Within HSE06 hybrid DFT, interstitial As in SrAs2O6 [P-31m] is found to have a transition level above valence band (+5/+3) of 1.74 eV, a transition level below conduction band (+5/+3) of 3.85 eV, a transition level above valence band (+3/+1) of 2.71 eV, a transition level below conduction band (+3/+1) of 2.89 eV, a transition level above valence band (+1/0) of 4.21 eV and a transition level below conduction band (+1/0) of 1.38 eV.
Within r²SCAN with HSE06 band edges, the point defect Cl_O in tetragonal AsHoO₄ [I4₁/amd, #141] (remark: 4f levels left out) is found to have a transition level above valence band (+1/-1) of 3.57 eV and a transition level below conduction band (+1/-1) of 2.50 eV.